TaVGa2 in Amm2 | r2SCAN | lattice constant a 3.726 angstrom | lattice parameter b 3.321 angstrom | lattice parameter c 9.906 angstrom | mass density 10.06 g/cm³ | mean NN distance 2.488 angstrom | d_min(V–first shell) 2.577 angstrom
Rh3Ir in Pm-3m | optB86b-vdW | DOS near EF (about ±0.2 eV) 1.290 states/eV per atom | avg. Fermi velocity vF 5.035 10⁵ m/s
LuSbSe in I4/mmm | MACE-MPA-0 (machine-learned potential) | lowest optical phonon frequency at Γ (imaginary shown as negative) 30.82 cm^-1
Sr3V2O8 in R-3m, -1.2% biaxial strain in the (0001) plane | PET-OMAD-S+D3(BJ) (machine-learned potential) | elastic strain energy 1.793 meV atom⁻¹ | average in-plane normal stress (+ tensile, − compressive) -1.800 GPa
Tl4SbBi3 in P-43m | HSE06 | volume per atom 39.9 A^3/atom
YRh3P in I4mm | PBEsol (remark: without LO-TO splitting) | highest-frequency Γ mode without LO–TO splitting 470 cm^-1
Ir2Zn3 in R-3m | HSE06 | volume per atom 13.9 A^3/atom
Sc2In2GaN5 in R-3m | PBEsol (remark: without LO-TO splitting) | highest-frequency Γ mode without LO–TO splitting 621 cm^-1
Sc3HfZr2Ir6 in C2/m | PET-MAD-S 1.6 (machine-learned potential) | incompressibility 163 GPa
GaAl3P2Sb2 in P-4m2 | rev-vdW-DF2 | harmonic mean of the directional hole effective masses 0.195 m_e
Mn2Ge in P6_3/mmc | PET-OMat-S (machine-learned potential) (remark: without LO-TO splitting) | highest-frequency Γ mode without LO–TO splitting 280 cm^-1
LaCoSi3 in I4mm | r2SCAN | out-of-plane (c-axis) ρλ product 19.17 10⁻¹⁶ Ω m²
silyl bromide in Cmc2_1, at 4 GPa | HSE06+D3 | computed bandgap energy 5.46 eV
Bi3O4Br in P4/mmm | PBEsol+D3 | me* 0.26 m_e
TiSiC2 in P-4m2, +0.8% uniaxial strain along [100] | SCAN | computed bandgap energy 0.85 eV
TaReS2Se2 in P3m1 | r2SCAN+D3(BJ) | lowest optical phonon frequency at Γ (imaginary shown as negative) 23.58 cm^-1
SrMg5 in P6/mmm | mBEEF | volume per atom 27.9 A^3/atom
Mg2YPd2 in I4/mmm | r2SCAN (remark: without LO-TO splitting) | highest-frequency Γ mode without LO–TO splitting 341 cm^-1
AgCu2SbTe4 in I-42m, -1.5% biaxial strain in the (110) plane | r2SCAN | lowest optical phonon frequency at Γ (imaginary shown as negative) 35.03 cm^-1
Ti3Sn in Pm-3m, +0.8% biaxial strain in the (001) plane | PET-OMat-S (machine-learned potential) | lowest optical phonon frequency at Γ (imaginary shown as negative) 143.4 cm^-1
SbRh3 in Pm-3m | rVV10 | volume per atom 16.0 A^3/atom
PbSiGe2 in C2/m, +2% uniaxial strain along [010] | PBEsol | DOS near EF (about ±0.2 eV) 0.079 states/eV per atom | elastic strain energy 2.441 meV atom⁻¹ | σ_uniaxial (tensile > 0) 1.511 GPa
InB3N4 in P-43m, -1% biaxial strain in the (111) plane | RS-DDH | computed bandgap energy 4.77 eV
LaCuSe2 in Pmma | HSE06 | E_form -1.44 eV/atom